Simulation summary

crystal	space group	theory	lowest ω_opt(Γ) (< 0 if imaginary) [cm^-1]
rhombohedral In5AgSeS7	R3m, no. 160	PET-OMat-S (machine-learned potential)	41.33